At the r²SCAN level, KSbF6 in Fm-3m (+1% uniaxial strain along [001]) shows a volume of 23.1 A^3/atom.
At the SevenNet-l3i5 (machine-learned potential) level, Hf2MnCdC in #123 shows a volume of 16.2 A^3/atom.